Q: What does PBE+D4 give for a free-standing 2D crystal of boron monophosphide?
A: The average in-plane Young's modulus of the sheet is 139.6 N/m.